Computed values

| crystal | case | functional | remark | harmonic wavenumber of the guest with the glass held still (7th highest mode) [cm-1] | harmonic wavenumber of the guest with the glass held still (8th highest mode) [cm-1] | harmonic wavenumber of the guest with the glass held still (9th highest mode) [cm-1] | harmonic wavenumber of the guest with the glass held still (10th highest mode) [cm-1] | harmonic wavenumber of the guest with the glass held still (11th highest mode) [cm-1] |
|---|---|---|---|---|---|---|---|---|
| amorphous SiO₂ (densified) | one NH3 molecule, single-cell bottleneck in a ring containing 10 silicon and 10 oxygen atoms, center-to-nearest-atom distance 1.52 Å in the pristine glass, closest approach 1.79 Å between H and O, evaluated at the transition state | r²SCAN+rVV10 | the glass is a bond-switching model; one of the path's saddles is unconfirmed, so the barrier may be too low; a lower path may be missing | 870 | 800 | 640 | 360 | 210 |